Simulation summary

With r2SCAN, we obtain for P substituting for Te (next to 2 V and 1 Zr) in a sheet of ZrV2Te6 (1 in 18) a substitution energy of 0.74 eV.